Calculated properties

orthorhombic Ga$_3$AlPAs$_3$ (space group Pmm2, no. 25), +3% [100] uniaxial strain; HSE06; calculated E$_g$^dir: 1.747 eV; strain energy per atom: 7.323 meV/atom; uniaxial tensile stress (negative in compression): 3.549 GPa